Simulation summary

Cs2MoOCl5 (I4mm, tetragonal) by GGA-PBEsol => conduction-band effective mass 1.81 m0
RbAgAu2Se2 (C2/m, monoclinic) by r²SCAN => conduction-band effective mass 0.36 m0
AuAlSe2 (I-42d) by TASK => conduction-band effective mass 0.15 m0
Ca6SeTe3S2 (C2, monoclinic) by r²SCAN (remark: doubtful) => conduction-band effective mass 0.40 m0